crystal, case, theory, remark, lower limit of log10 of the uptake rate on W(110) over that on Si3N4 (150 °C), lower limit of log10 of the uptake rate on W(110) over that on Si3N4 (250 °C), lower limit of log10 of the uptake rate on W(110) over that on Si3N4 (350 °C), upper limit of log10 of the uptake rate on W(110) over that on Si3N4 (150 °C), upper limit of log10 of the uptake rate on W(110) over that on Si3N4 (250 °C), upper limit of log10 of the uptake rate on W(110) over that on Si3N4 (350 °C)
bare W(110) versus amorphous Si3N4 with 4.3 NH2 and 4.3 NH per nm², "initial uptake of HfCl4 after the inhibitor 3-hexyne (100 Pa; a full layer wherever it stays), precursor at 10 Pa", transition-state theory on optB88-vdW//r²SCAN+rVV10 (no better than guessing on published processes), "r2SCAN+rVV10 missed its lab check on sticking probabilities; first steps on ideal surfaces, not a film's selectivity; one patch of a glass that a learned potential made; the limits are for a further step that takes 1 s or no time; the slab has a lower form; this approach missed its lab check on selectivity; uptake on Si3N4 may be too high; uptake on W(110) may be too low", -28.8, -26.7, -25.2, -19.6, -16.9, -15.0